{"formula": "Si₃Ge₂C₃", "sg": "Fmm2", "case": "(110) slab, 11.9 Å thick film", "xc": "vdW-DF-cx", "WF [eV]": 4.76}
{"formula": "δ-WN", "sg": "P6̄m2", "case": "neutral interstitial C (Cᵢ), W-rich limit, 36-atom supercell", "xc": "GGA-PBEsol", "remark": "doubtful: it includes the strain energy of another functional's geometry", "defect formation energy [eV]": 2.71}
{"formula": "Co₃NiGeSi₃", "sg": "R3", "xc": "vdW-DF-cx", "near-Fermi-level density of states (DOS, window half-width ≈ 0.4 eV) [states/eV per atom]": 0.352}
{"formula": "BiSbTe₂Se", "sg": "R3m", "xc": "r²SCAN+D3(BJ)", "calculated minimum direct band gap [eV]": 0.383}
{"formula": "FeCoNi₂", "sg": "Pmmm", "case": "(110) slab, 6.0 Å thick film", "xc": "EAM (force field)", "specific surface energy [J m-2]": 1.72}
{"formula": "HfZr₂Si₃N₈", "sg": "Pm", "xc": "r²SCAN+D3(BJ)", "average electronic part of the relative permittivity": 5.728, "polarization-averaged long-wavelength refractive index": 2.393}
{"formula": "ordered Cd₀.₅Zn₀.₅O", "sg": "P3m1", "case": "(112̄0) slab, 5.1 Å thick film", "xc": "r²SCAN", "VBM depth below vacuum [eV]": 5.87}
{"formula": "SnGeSi", "sg": "C2/m", "case": "(100) surface, 6.2 Å film, hydrogen-capped", "xc": "GGA-PBE", "remark": "doubtful: it includes the strain energy of another functional's geometry", "surface energy referenced to the bulk and molecular H₂ [J m-2]": 0.300}
{"formula": "AlB₂P₃", "sg": "Cmc2₁", "case": "(110) slab, 10.3 Å thick film", "xc": "r²SCAN+D4", "remark": "doubtful: it includes the strain energy of another functional's geometry", "specific surface energy [J m-2]": 1.40}
{"formula": "PdAuAg6", "sg": "P4/mmm", "xc": "WC", "near-Fermi-level density of states (DOS, window half-width ≈ 0.4 eV) [states/eV per atom]": 0.250}
{"formula": "Cd₃SeTe₂", "sg": "P3m1", "case": "neutral Te-on-Se antisite (Te_Se) (site 2 of 2), 36-atom supercell, referenced to the pure elements", "xc": "GGA-PBEsol", "defect formation energy [eV]": 0.30}
{"formula": "CuTi₂S₄", "sg": "I4₁/amd", "case": "Ga dopant on a Cu site (Ga_Cu), 1/4 substitution", "xc": "r²SCAN", "remark": "doubtful", "near-Fermi-level density of states (DOS, window half-width ≈ 0.4 eV) [states/eV per atom]": 0.556}
{"formula": "TiSiC2", "sg": "P63mc", "case": "(11-20) surface, 8.0 Å film", "xc": "GGA-PBEsol", "remark": "doubtful: it includes the strain energy of another functional's geometry", "specific surface energy [J m-2]": 1.97}
{"formula": "rocksalt HfN", "sg": "Fm3̄m", "case": "(001) slab, 6.8 Å thick film", "xc": "r²SCAN", "near-Fermi-level density of states (DOS, window half-width ≈ 0.2 eV) [states/eV per atom]": 0.323}
{"formula": "AlBN₂", "case": "(112̄0) surface slab, t_film ≈ 7 Å, surface ∥ parent {110}_cubic, outermost Al → Sb", "xc": "HSE03", "E_vac − E_CBM [eV]": 2.60}
{"formula": "ordered LiTa₀.₅Nb₀.₅O₃", "sg": "R3", "case": "Na dopant on a Li site (Na_Li) (site 1 of 2), 1/8 substitution", "xc": "GGA-PBE", "unit cell dimension a [Å]": 5.246, "c lattice constant [Å]": 13.95, "⟨d⟩ from the doped site to its 6 NNs [Å]": 2.338, "lattice volume change on a per-atom basis [%]": 2.146}